AuAsTe (Cm) by PET-OMAD-S (machine-learned potential) (remark: without LO-TO splitting) -> highest phonon wavenumber at q = 0 (without LO–TO splitting) 178 cm⁻¹
Mo₂Cr₃Fe (R3̄m), Pb_{Mo} center, 1 of 8 replaced by DFT-PBEsol -> substitution energy E_sub 1.6 eV
Cd2Hg3Se2TeS2 (Pm) by AM05 (remark: doubtful: it includes the strain energy of another functional's geometry) -> formation energy from the elements -0.4 eV atom⁻¹
BaPdGeSi₂ (I4mm), V_{Pd}⁰ center, 45-atom host supercell, chemical potentials taken from the elemental phases by SevenNet-0 (machine-learned potential) -> defect formation enthalpy ΔHf 2.0 eV
BaSrAgSb (F-43m), neutral Ag-on-Sr antisite, 32-atom cell by DFT (r2SCAN) -> average outward movement of the atoms coordinating the defect site 0.053 Å, maximum host-atom displacement Δr_max 0.323 Å
A15 V₃Pd by SevenNet-0 (machine-learned potential) -> C11 193.9 GPa, C12 214.2 GPa, C44 46.04 GPa
VTaCSi (P-3m1) by DFT (r2SCAN) -> cell length a 3.085 Å, cell length c 12.12 Å
SnGe5 (P21), Sb substituting for Ge (site 5 of 5), 1 in 20 by revTPSS (remark: doubtful: it includes the strain energy of another functional's geometry) -> substitution energy E_sub 0.3 eV
V₂Pt₃ (I4/mmm), Pd_{Pt} center (next to 8 Pt and 4 V), 1 of 15 replaced by DFT (r2SCAN) -> substitution energy E_sub 0.4 eV
Au₃Ag₂Zn₂ (C2/m), (001)-oriented surface, slab thickness = 18.9 Å by hybrid DFT (HSE06) (remark: doubtful: it includes the strain energy of another functional's geometry) -> specific surface energy 1.2 J/m²
mercury polonide (P3₁21), Cd_{Hg} center, Cd doping level: 16.7% by r²SCAN+SOC -> calculated energy separation between the highest filled and lowest empty states 0.000 eV
Cs₂SeF₄Cl₂ (I4/m) by DFT (LDA) -> calculated smallest direct gap 3.039 eV
Zr₅In₃, (110)-oriented film, ~8 Å thick ({101} of the parent tetragonal lattice), outermost In replaced by Al by DFT-PBEsol -> density of states N(E) averaged over approximately EF ± 0.2 eV 1.366 states/eV per atom
LaYCu4Si4 (Cmmm) by LAK (remark: doubtful: it includes the strain energy of another functional's geometry) -> formation energy from the elements -0.5 eV atom⁻¹
Nb₃WMo₂ (Cmmm), (100)-oriented surface, slab thickness = 4.5 Å by DFT-PBEsol -> density of states N(E) averaged over approximately EF ± 0.2 eV 1.315 states/eV per atom
Hf₃TiS₂Se₆ (C2), freestanding sheet, layer count 2 by HSEsol -> calculated E_gap 0.8 eV
LiZn₂AlO₄ (I4̄2m), Si_{Al} center, 1 of 5 replaced by DFT (r2SCAN) -> cell length a 4.498 Å, cell length c 8.684 Å, average distance from the dopant site to its 4 nearest neighbors 1.651 Å, ΔV_atom/V_atom 0.760 %
PtAs (P6₃/mmc), (101̄0)-oriented surface, slab thickness = 6.7 Å by DFT (r2SCAN) -> work function 5.0 eV
Zr₂PtNiGe₄ (Pm), Ga_{Ge} center (next to 2 Ni and 1 Pt), 1 of 16 replaced by DFT (LDA) (remark: doubtful: it includes the strain energy of another functional's geometry) -> substitution energy E_sub -0.1 eV
Fe2Bi5O12 (P-1), Se substituting for O (site 3 of 4), 1 in 24 by r²SCAN+rVV10 (remark: not the ground state; doubtful: the cells may differ in a second way, such as a distortion that only some of them made, so their differences needn't come from the stated change) -> density of states N(E) averaged over approximately EF ± 0.4 eV 0.107 states/eV per atom, degree of spin polarisation around EF -10.25 %, largest atomic spin magnetic moment 3.168 Bohr magnetons
In₃AlAs₂Sb₂ (Cm), Si_{Sb} center (site 1 of 4), 1 of 8 replaced by hybrid DFT (HSE06) (remark: doubtful: it includes the strain energy of another functional's geometry) -> substitution energy E_sub 1.4 eV
Zr4NiZn3 (P4/mmm), (110) surface, 6.9 Å film by DFT (r2SCAN) -> density of states N(E) averaged over approximately EF ± 0.2 eV 0.996 states/eV per atom
Mg₂HgZn₂Te₅ (Imm2), V_{Te}⁰ center (next to 2 Hg and 2 Zn), cell size N_atoms = 30 by hybrid DFT (HSE06) -> average outward movement of the atoms coordinating the defect site -0.255 Å, maximum host-atom displacement Δr_max 2.610 Å
CsLiCd₃O₄ (Cm) by MACE-MPA-0 (machine-learned potential) -> bulk modulus B0 59 GPa